Calculated properties

the gas-phase formation of MoH$_4$ and AlH$_2$Cl from MoH$_3$Cl and AlH$_3$ via ligand exchange was studied in collision-limit rate theory on CCSD(T)//ωB97X-D3(BJ) (remark: not checked against measurements; no saddle was found, and the real rate may be far lower; the pair may be trapped as a complex), where its log10 of an upper bound on the high-pressure-limit rate coefficient in cm³ molecule⁻¹ s⁻¹ at 100 °C equals -9.7, its log10 of an upper bound on the high-pressure-limit rate coefficient in cm³ molecule⁻¹ s⁻¹ at 200 °C equals -9.6, its log10 of an upper bound on the high-pressure-limit rate coefficient in cm³ molecule⁻¹ s⁻¹ at 300 °C equals -9.6 and its log10 of an upper bound on the high-pressure-limit rate coefficient in cm³ molecule⁻¹ s⁻¹ at 400 °C equals -9.6.

Within optB88-vdW//rev-vdW-DF2, N$_2$H$_4$* dissociation to NH$_2$NH* + H* on I/Mo(321) with 6.3 I atoms/nm² (cell cross-section 1.11 nm^2) (remark: the same calculation in rev-vdW-DF2 missed its lab check on clean surfaces' barriers; the barrier may be too high, as the path starts above the reactants' lowest state; any barrier to entering the layer is left out) is found to have a transition-state energy relative to the gas-phase reactant of -0.68 eV.

Within r2SCAN+rVV10, polar orthorhombic (Pca21) Hf0.5Zr0.5O2 with Ba on 3.12% of the cation sites and compensating vacancies on 1.56% of the O sites ((111) film at -3% biaxial strain, one quasi-random Zr16Hf15BaO63 cell, uniform polarization reversal with oxygen crossing the cation planes, through Pbcm) is found to have a transition-state cell volume normalized per cation site of 32.23 Å3 and a theoretical bandgap (at the transition state) of 4.12 eV.

Lithium diffusing by the vacancy mechanism in V$_2$AlC (vanadium aluminum carbide) in P6$_3$/mmc (substitutional on the Al site, paired with V_Al) was studied in optB86b-vdW on r2SCAN geometries (remark: not checked against measurements; activation energies built on it missed their lab check), where its E$_m$ in the (001) plane equals 0.81 eV and its energy of the highest solute–vacancy exchange transition state above the lowest-energy solute–vacancy pair equals 0.81 eV.

Within rev-vdW-DF2, interstitial H just below the surface of Mo/Si-terminated tetragonal MoSi$_2$(110) (1.9 H/nm², most stable site at depth ≤ 2.15 Å) (remark: this method missed its lab check on pure metals) is found to have a dissociative absorption energy of gaseous H$_2$ per H atom (negative for exothermic uptake) of 0.82 eV and an energy relative to adsorbed H of 1.11 eV.

Within DFT (r2SCAN), N-site C at an a+c mixed threading dislocation (TMD) in AlN (aluminum nitride) in P6$_3$mc (Burgers vector b = 1/3⟨11-23⟩, ξ ∥ [0001], glide plane (1$\bar{1}$00), most stable core structure found, defect spacing of 10.0 Å along the dislocation line) (remark: this method missed its lab check in Si; may not be converged with the cell's size) is found to have a defect–dislocation binding energy at E$_F$ = E$_V$ + 0.9 eV, positive for attraction of 2.62 eV and a defect–dislocation binding energy at E$_F$ = E$_V$ + 3.58 eV, positive for attraction of 1.08 eV.

Within B3LYP-D4/C-PCM with no outer waters, [Sn(C$_6$H$_4$O$_7$)(H$_2$O)]2- in aqueous media (distorted seesaw, singlet, ligand bound by 1 alcohol O and 2 carboxyl O; ligand, in any protonation state: citrate) is found to have a largest harmonic vibrational wave number ν̃ of 3812 cm-1.

An iron-for-silicon substitution in zinc-blende SiGe in F$\bar{4}$3m (an ordered alloy, charge 0, spin 2, about C3v symmetry, nucleus: Ge with 3 Si at 2.38 to 2.41 Å and 1 Fe at 2.43 Å, 2.43 Å from the atom with the most spin, mean of 3 alike) was studied in hybrid DFT (HSE06) (remark: the isotropic part lacks core polarization), where its ⁷³Ge isotropic HF parameter a equals -6.44 MHz and its anisotropic ⁷³Ge hyperfine coupling constant b (A∥ = a + 2b) equals -0.95 MHz.

Within r2SCAN on r2SCAN+rVV10 geometries, a C atom (bonded to H and 2 C, and to Pd of the surface) of intact adsorbed hexafluoroacetylacetone (enol) on bare Pd(111) (coverage 0.95 per nm²) is found to have a ground-state QTAIM charge of C of -0.04 e, a Bader charge of C with the core hole (hole charge included) of -1.15 e and a ΔN$_{Bader}$ of the adsorbate (core-hole state minus ground state, overestimates charge transfer) of 0.82.

Within hybrid DFT (HSE06), an O vacancy with added H and Cl near the interface of Si4O5N2 on Si(001) (0.3 Å from interface 1 on the amorphous Si$_4$O$_5$N$_2$ side) (remark: one site in one model; this method missed its lab check) is found to have an isotropic HFCC (29Si) of the atom with the largest spin population, charge state +1 of -345.2 MHz.

Within hybrid DFT (HSE06), a chromium interstitial in B-Nb$_2$O$_5$ in C2/c (chemical potentials referenced to the elemental phases) (remark: a lower state may be missing; an unsure finite-size correction; a hybrid suits this metal reservoir poorly; not checked against measurements) is found to have an E$_f$(q = +6, E$_F$ = E$_{VBM}$) of -13.86 eV.

Within HSE06 ΔSCF on r2SCAN geometries, La on Hf's site next to S on O's site in monoclinic HfO2 in P21/c (charge +1, on the O site with 3 Hf at 2.04 to 2.14 Å, atom: O with 2 Hf at 1.98 to 2.12 Å and 1 La at 2.24 Å, 2.2 Å from the defect) (remark: such values missed their lab check) is found to have an O 1s core-level shift relative to the same site in the perfect crystal of -0.22 eV and an O 1s binding energy minus its site-averaged value in the defect-free lattice of -0.48 eV.

Within DFT (r2SCAN), a freestanding (110) thin film (t = 0.7 nm) of Nb in Im$\bar{3}$m (3 atomic planes, ordered array of 6.4 H adatoms per nm² on the upper surface) is found to have an optimized spacing between layers 1 and 2, counted from the top surface of 2.323 Å and an optimized spacing between layers 2 and 3, counted from the top surface of 2.270 Å.

An O atom (in C9H21O3Ti; bonded to C and Ti) of the adsorbed product of the step O-H* + Ti(OiPr)4 → O-Ti(OiPr)3* + iPrOH on bixbyite (Ia-3) In$_2$O$_3$ with a hydroxylated (111) face carrying bridging OH at an areal density of 3.4 nm⁻² (surface concentration Γ = 0.56 nm⁻²) was studied in PBEsol ΔSCF on r2SCAN+rVV10 geometries (remark: its lab check passed, but had no case like this; the product may have lower forms), where its BE(O 1s) relative to E$_{vac}$ of the surface prior to adsorption (single-line experimental calibration) equals 536.19 eV and its O 1s BE shift from the substrate signal equals 2.13 eV.

Within DFT (r2SCAN), ZnS (zinc sulfide) in F$\bar{4}$3m ([110] tensile deformation with full transverse and shear relaxation) is found to have an ε$_{trans}$ (⊥ load, ⊥ [001]) at ε$_{axial}$ = +15% of 1.1 %, an ε$_{trans}$ (⊥ load, ⊥ [001]) at ε$_{axial}$ = +17.5% of 1.3 %, an ε$_{trans}$ (⊥ load, ⊥ [001]) at ε$_{axial}$ = +20% of 1.5 %, an ε$_{trans}$ (⊥ load, ⊥ [001]) at ε$_{axial}$ = +22.5% of 1.6 %, an ε$_{trans}$ (⊥ load, ⊥ [001]) at ε$_{axial}$ = +25% of 1.6 % and an ε$_{trans}$ (⊥ load, ⊥ [001]) at ε$_{axial}$ = +27.5% of 1.6 %.

Within transition-state theory with Eckart tunneling on r2SCAN-D4//ωB97X-D3(BJ), the homogeneous gas reaction in which Ir(CH$_2$CHCH$_2$)(CO)$_2$ oxidatively adds SiH$_4$ to afford IrH(CH$_2$CHCH$_2$)(SiH$_3$)(CO)$_2$ (remark: the same calculation in ωB97M-V missed its lab check on rates; overstated, as the saddle lies below the reactants; may be far slower at low pressure) is found to have a log10 k at 100 °C (high-pressure limit, k in cm³ molecule⁻¹ s⁻¹) of -12.8, a log10 k at 200 °C (high-pressure limit, k in cm³ molecule⁻¹ s⁻¹) of -12.8, a log10 k at 300 °C (high-pressure limit, k in cm³ molecule⁻¹ s⁻¹) of -12.7 and a log10 k at 400 °C (high-pressure limit, k in cm³ molecule⁻¹ s⁻¹) of -12.7.